Computed values

ZrSn<sub>2</sub>Se<sub>6</sub> (zirconium tin selenide) [No. 164], neutral native Se interstitial, supercell size: 36 atoms by RS-DDH -> calculated max. energy gap near E<sub>F</sub> 0.443 eV, calculated HOMO-LUMO gap 0.443 eV
YSAG (Y<sub>3</sub>Sc<sub>2</sub>Al<sub>3</sub>O<sub>12</sub>) by HSE06 -> calculated max. energy gap near E<sub>F</sub> 6.133 eV, calculated HOMO-LUMO gap 6.133 eV; vs measured: band gap 6.0 eV (garnet, 298 K)